Simulation summary

HgNi in Pm-3m was studied in isotropic Eliashberg theory in r2SCAN, where its superconducting temperature by isotropic Eliashberg theory in r2SCAN equals 0.0 K.